Ti2ZrN4 (#63), Ti-site Sb, 25% Sb by r2SCAN => cell parameter a 3.012 Å, b-axis length 9.917 Å, lattice constant c 10.06 Å, average distance from the dopant site to its 6 nearest neighbors 2.112 Å, ΔV_atom/V_atom 3.471 %
VTaGe (#129) by r2SCAN => cell parameter a 3.589 Å, lattice constant c 7.072 Å
Cu4La2MgSi3 (#115), Mg-site In, 1 in 4 by r2SCAN => cell parameter a 4.191 Å, lattice constant c 10.18 Å, average distance from the dopant site to its 4 nearest neighbors 2.547 Å, ΔV_atom/V_atom 0.455 %
hexagonal GaYO3 (#185), Y-site Hf (site 1 of 2), 1 in 6 by r2SCAN => cell parameter a 6.016 Å, lattice constant c 11.68 Å, average distance from the dopant site to its 7 nearest neighbors 2.158 Å, ΔV_atom/V_atom -0.686 %